First-principles data

* diffusion of the interstitial C in bulk C11b WSi2: r²SCAN (remark: not checked against measurements) energy barrier for migration 0.88 eV
* Ta (tantalum) [Im-3m], migration of the silver interstitial: PBEsol on r²SCAN geometries (remark: not checked against measurements; activation energies built on it missed their lab check) 3D migration barrier 0.12 eV
* diffusion of the Al vacancy along the coincidence interface of RuAl(110) with Ti(0001), 10:18 coincidence cell, rotation angle 5.3°, Ti strained by -2.2% and -4.2%: r²SCAN (remark: this method missed its lab check; an idealized interface; metastable, as the host can rebuild around the defect) [001] migration barrier 2.73 eV, [1-10] migration barrier 2.73 eV
* rock-salt ZrN [Fm-3m], F migration by the interstitial mechanism, path: the lowest for long-range travel: RPBE (remark: not checked against measurements) diffusion energy barrier 1.54 eV, ΔVm (> 0 if the migration barrier rises under compression) 4.2 Å3, minimum ∂Em/∂ε_biax over orientations, (001) plane, tensile strain positive -385 meV/%, biaxial strain sensitivity of the activation energy for migration, (001) plane, tension positive, signed maximum over orientations 47 meV/%, minimum strain derivative of the migration barrier over orientations, uniaxial stress along [100] (tensile strain positive) -158 meV/%, max. dE_m/dε over orientations (uniaxial stress ∥ [100], tensile ε > 0) 197 meV/%
* NiAl (nickel monoaluminide) [Pm-3m], germanium diffusion by exchange with a vacancy, substituting for Al, as a complex with a vacant Al site: RPBE on r²SCAN geometries (remark: not checked against measurements; an upper bound; activation energies built on it missed their lab check) 3D migration barrier 1.75 eV, highest transition-state energy among the impurity hops, referenced to the ground-state impurity–vacancy complex 1.25 eV
* diffusion of the Mo vacancy along the coincidence interface of tetragonal MoSi2(110) with Si-terminated 3C-SiC(111), near-coincidence 4:9 cell, rotated through 0.1°, SiC layer under -2% and -2.3% in-plane strain: r²SCAN (remark: this method missed its lab check; an idealized interface; may depend on the cell's width) [-111] migration barrier 3.67 eV, Em in the plane, perpendicular to [-111] 3.93 eV, lowest-direction migration energy relative to bulk -2.23 eV, migration barrier in the easiest direction minus the bulk's, plus the segregation energy -3.83 eV
* Al vacancy on Al-terminated Cmmm Al2Ti(001), ideal cut from the bulk, energetically most favorable termination, b longer than a: r²SCAN (remark: this method missed its lab check on pure metals' adatoms; uses lower magnetic states in which it wasn't relaxed; this ideal face wouldn't be stable in equilibrium) energy barrier to migration parallel to [100] 0.40 eV, Ea of diffusion ∥ [100], formation energy included, stoichiometric crystal at 300 °C 0.95 eV, activation energy for migration across [100] 0.75 eV, E_f + Em, diffusion ⊥ [100], stoichiometric, 300 °C 1.29 eV
* ZrAl [Cmcm], Zr on Al's site paired with one Al vacancy: RPBE (remark: the same calculation in r2SCAN missed its lab check on diffusion in compounds; a lower path may exist) activation energy for migration along [010] 2.12 eV, activation energy for diffusion along b (formation + migration), stoichiometric crystal at 300 °C 4.99 eV